DFT results

SCAN run on cubic IrCd₂ [Fm3̄m, no. 225] finished: average DOS within approximately ±0.2 eV of the Fermi level = 0.458 states/eV per atom, average Fermi velocity = 5.875 10⁵ m/s